First-principles data

CsAu [#221], at 3 GPa
functional: PBEsol
bulk modulus: 30 GPa

Hf3VN4 [P4/mmm]
functional: PBEsol
bulk modulus: 294 GPa

In2Si2O7 [#12]
functional: PET-OMAD-S (machine-learned potential)
bulk modulus: 158 GPa

Cs3RbF4 [#221]
functional: PET-OMAD-S (machine-learned potential)
bulk modulus: 24 GPa

MgZnO2 [#115], (100)-plane biaxial strain: -2%
functional: PBEsol
bulk modulus: 143 GPa

B1 LiCl, at 5 GPa
functional: PBEsol
bulk modulus: 56 GPa
expt.: LiCl (Fm-3m) at ambient pressure: bulk modulus = 31.8 GPa (single crystal, 295 K, single-crystal elastic constants)

NaZnGe [P4/nmm]
functional: PBEsol
bulk modulus: 38 GPa

KBiS2 [#166]
functional: PBEsol
bulk modulus: 42 GPa